First-principles data

At the r2SCAN level, ZrMnSi2 in Immm, No. 71 shows a nearest neighbours (Si–Si) of 2.35 Å, a nearest neighbours (Mn–Si) of 2.38 Å and a nearest neighbours (Zr–Si) of 2.73 Å.